[r2SCAN meta-GGA] BiF₃ (I4̄, no. 82): ρ_calc = 8.07 g/cm^3, decomposition energy (negative if stable) = 39 meV per atom, cohesive energy (E_coh) = 3.80 eV atom⁻¹; vs lab value: BiF3 (phase not stated): density = 8.3 g/cm³, cohesive energy = 3.47 eV per atom (heats of formation)
[DFT (PBE)] arsenopyrite-type RuSbS: formation enthalpy = -0.4 eV atom⁻¹